First-principles data

gas-phase reaction TiCl3(NMe2) → TiHCl3 + MeN=CH2 by transition-state theory on r2SCAN-D4//PBE0-D3(BJ) (remark: not checked against measurements; the saddle lies below the separated products) -> log10 of the high-pressure rate constant in s⁻¹ (200 °C) -11.2, log10 of the high-pressure rate constant in s⁻¹ (300 °C) -6.9, log10 of the high-pressure rate constant in s⁻¹ (400 °C) -3.9
gas-phase reaction Ca(OiPr)2 → Ca(OH)(OiPr) + propene by transition-state theory on r2SCAN-D4//PBE0-D3(BJ) (remark: not checked against measurements) -> log10 of the high-pressure rate constant in s⁻¹ (200 °C) -15.4, log10 of the high-pressure rate constant in s⁻¹ (300 °C) -10.3, log10 of the high-pressure rate constant in s⁻¹ (400 °C) -6.8
gas-phase reaction Mo(OEt)5 → MoH(OEt)4 + MeCHO by transition-state theory on ωB97M(2)//PBE0-D3(BJ) (remark: not checked against measurements; the saddle lies below the separated products) -> log10 of the high-pressure rate constant in s⁻¹ (200 °C) -6.6, log10 of the high-pressure rate constant in s⁻¹ (300 °C) -3.1, log10 of the high-pressure rate constant in s⁻¹ (400 °C) -0.6
gas-phase reaction GeH3(hmds) → GeH2 + SiMe3(NHSiMe3), hmds: bis(trimethylsilyl)amido by transition-state theory on CCSD(T)//PBE0-D3(BJ) (remark: not checked against measurements) -> log10 of the high-pressure rate constant in s⁻¹ (200 °C) -11.8, log10 of the high-pressure rate constant in s⁻¹ (300 °C) -7.4, log10 of the high-pressure rate constant in s⁻¹ (400 °C) -4.3
gas-phase reaction InH2(nPr) → InH + C3H8 by transition-state theory on PBE0-D3(BJ) (remark: not checked against measurements) -> log10 of the high-pressure rate constant in s⁻¹ (200 °C) -9.7, log10 of the high-pressure rate constant in s⁻¹ (300 °C) -5.7, log10 of the high-pressure rate constant in s⁻¹ (400 °C) -2.9
gas-phase reaction PH2I → PH + HI by transition-state theory on ωB97M(2)//PBE0-D3(BJ) (remark: not checked against measurements; the products need a change of spin) -> log10 of the high-pressure rate constant in s⁻¹ (200 °C) -16.1, log10 of the high-pressure rate constant in s⁻¹ (300 °C) -10.6, log10 of the high-pressure rate constant in s⁻¹ (400 °C) -6.7
the gas-phase reaction AlH2(OtBu) → AlH2(OH) + Me2C=CH2 by transition-state theory on r2SCAN-D4//PBE0-D3(BJ) (remark: not checked against measurements) -> log10 of the high-pressure rate constant in s⁻¹ (200 °C) -11.2, log10 of the high-pressure rate constant in s⁻¹ (300 °C) -6.8, log10 of the high-pressure rate constant in s⁻¹ (400 °C) -3.7
gas-phase reaction SeHI → Se + HI by transition-state theory on r2SCAN-D4//PBE0-D3(BJ) (remark: not checked against measurements; the program warned about an electronic state; the products need a change of spin) -> log10 of the high-pressure rate constant in s⁻¹ (200 °C) -10.9, log10 of the high-pressure rate constant in s⁻¹ (300 °C) -6.7, log10 of the high-pressure rate constant in s⁻¹ (400 °C) -3.7
gas-phase reaction Ge(tBu)4 → GeH(tBu)3 + Me2C=CH2 by transition-state theory on ωB97M(2)//PBE0-D3(BJ) (remark: not checked against measurements) -> log10 of the high-pressure rate constant in s⁻¹ (200 °C) -29.0, log10 of the high-pressure rate constant in s⁻¹ (300 °C) -21.3, log10 of the high-pressure rate constant in s⁻¹ (400 °C) -16.0
gas-phase reaction Si(iPr)(OMe)3 → SiH(OMe)3 + propene by transition-state theory on ωB97M(2)//PBE0-D3(BJ) (remark: not checked against measurements) -> log10 of the high-pressure rate constant in s⁻¹ (200 °C) -26.6, log10 of the high-pressure rate constant in s⁻¹ (300 °C) -19.7, log10 of the high-pressure rate constant in s⁻¹ (400 °C) -14.9
gas-phase reaction TaF4(OtBu) → TaF4(OH) + Me2C=CH2 by transition-state theory on CCSD(T)//PBE0-D3(BJ) (remark: not checked against measurements) -> log10 of the high-pressure rate constant in s⁻¹ (200 °C) -3.3, log10 of the high-pressure rate constant in s⁻¹ (300 °C) -0.2, log10 of the high-pressure rate constant in s⁻¹ (400 °C) 2.0
gas-phase reaction SnCl3(NEtMe) → SnCl3(NHMe) + C2H4 by transition-state theory on r2SCAN-D4//PBE0-D3(BJ) (remark: not checked against measurements) -> log10 of the high-pressure rate constant in s⁻¹ (200 °C) -13.1, log10 of the high-pressure rate constant in s⁻¹ (300 °C) -8.4, log10 of the high-pressure rate constant in s⁻¹ (400 °C) -5.2
gas-phase reaction BMe2(NHiPr) → BHMe2 + HN=CMe2 by transition-state theory on ωB97M(2)//PBE0-D3(BJ) (remark: not checked against measurements) -> log10 of the high-pressure rate constant in s⁻¹ (200 °C) -11.6, log10 of the high-pressure rate constant in s⁻¹ (300 °C) -7.2, log10 of the high-pressure rate constant in s⁻¹ (400 °C) -4.1
the gas-phase reaction InH2(NEtMe) → InH3 + MeN=CHMe by transition-state theory on ωB97M(2)//PBE0-D3(BJ) (remark: not checked against measurements) -> log10 of the high-pressure rate constant in s⁻¹ (200 °C) -1.5, log10 of the high-pressure rate constant in s⁻¹ (300 °C) 1.1, log10 of the high-pressure rate constant in s⁻¹ (400 °C) 2.9
the gas-phase reaction TaF4(NEtMe) → TaF4(NHMe) + C2H4 by transition-state theory on r2SCAN-D4//PBE0-D3(BJ) (remark: not checked against measurements) -> log10 of the high-pressure rate constant in s⁻¹ (200 °C) -16.7, log10 of the high-pressure rate constant in s⁻¹ (300 °C) -11.3, log10 of the high-pressure rate constant in s⁻¹ (400 °C) -7.6
gas-phase reaction WHF5 → WF4 + HF by transition-state theory on CCSD(T)//PBE0-D3(BJ) (remark: not checked against measurements) -> log10 of the high-pressure rate constant in s⁻¹ (200 °C) -1.8, log10 of the high-pressure rate constant in s⁻¹ (300 °C) 1.0, log10 of the high-pressure rate constant in s⁻¹ (400 °C) 2.9
gas-phase reaction Zn(vinyl)2 → ZnH(vinyl) + C2H2 by transition-state theory on ωB97M(2)//PBE0-D3(BJ) (remark: not checked against measurements) -> log10 of the high-pressure rate constant in s⁻¹ (200 °C) -13.2, log10 of the high-pressure rate constant in s⁻¹ (300 °C) -8.6, log10 of the high-pressure rate constant in s⁻¹ (400 °C) -5.3
gas-phase reaction BH2(OiPr) → BH + iPrOH by transition-state theory on ωB97M-V//PBE0-D3(BJ) (remark: not checked against measurements; the saddle lies below the separated products) -> log10 of the high-pressure rate constant in s⁻¹ (200 °C) -37.2, log10 of the high-pressure rate constant in s⁻¹ (300 °C) -27.6, log10 of the high-pressure rate constant in s⁻¹ (400 °C) -21.4
gas-phase reaction SnH3(iPr) → SnH4 + propene by transition-state theory on ωB97M-V//PBE0-D3(BJ) (remark: not checked against measurements) -> log10 of the high-pressure rate constant in s⁻¹ (200 °C) -25.0, log10 of the high-pressure rate constant in s⁻¹ (300 °C) -18.3, log10 of the high-pressure rate constant in s⁻¹ (400 °C) -13.5
gas-phase reaction SiCl3(NEt2) → SiHCl3 + EtN=CHMe by transition-state theory on PBE0-D3(BJ) (remark: not checked against measurements) -> log10 of the high-pressure rate constant in s⁻¹ (200 °C) -17.4, log10 of the high-pressure rate constant in s⁻¹ (300 °C) -12.0, log10 of the high-pressure rate constant in s⁻¹ (400 °C) -8.3
the gas-phase reaction Si(NEt2)(OMe)3 → Si(NHEt)(OMe)3 + C2H4 by transition-state theory on ωB97M(2)//PBE0-D3(BJ) (remark: not checked against measurements) -> log10 of the high-pressure rate constant in s⁻¹ (200 °C) -19.0, log10 of the high-pressure rate constant in s⁻¹ (300 °C) -13.4, log10 of the high-pressure rate constant in s⁻¹ (400 °C) -9.4
gas-phase reaction TiCl3(NEt2) → TiCl3(NHEt) + C2H4 by transition-state theory on PBE0-D3(BJ) (remark: not checked against measurements) -> log10 of the high-pressure rate constant in s⁻¹ (200 °C) -18.5, log10 of the high-pressure rate constant in s⁻¹ (300 °C) -12.8, log10 of the high-pressure rate constant in s⁻¹ (400 °C) -8.8
gas-phase reaction Ta(NtBu)(OiPr)3 → Ta(NtBu)(OH)(OiPr)2 + propene by transition-state theory on ωB97M(2)//PBE0-D3(BJ) (remark: not checked against measurements) -> log10 of the high-pressure rate constant in s⁻¹ (200 °C) -14.3, log10 of the high-pressure rate constant in s⁻¹ (300 °C) -9.3, log10 of the high-pressure rate constant in s⁻¹ (400 °C) -5.7
gas-phase reaction Ga(OEt)3 → Ga(OH)(OEt)2 + C2H4 by transition-state theory on r2SCAN-D4//PBE0-D3(BJ) (remark: not checked against measurements) -> log10 of the high-pressure rate constant in s⁻¹ (200 °C) -12.4, log10 of the high-pressure rate constant in s⁻¹ (300 °C) -7.7, log10 of the high-pressure rate constant in s⁻¹ (400 °C) -4.4